First-principles data

r2SCAN run on Ti2CN [#141], vacancy-assisted La migration, ordered compound, not a random alloy, X_Ti–V_Ti pair (X = migrating atom) (remark: this method missed its lab check) finished: activation energy of diffusion at a fixed vacancy concentration = 3.74 eV
CCSD(T)//ωB97X-D3(BJ) run on B(CH2)(CH3)2 + CHF3 abstraction channel of the gas-phase B(CH3)3 + CF3 reaction finished: enthalpy of reaction at 298 K = -46.5 kJ mol⁻¹